LaEu2SnN in P4/mmm | r2SCAN+rVV10 | reflection dip wavelength λ_dip: 530 nm | dip reflectivity R_dip: 38 %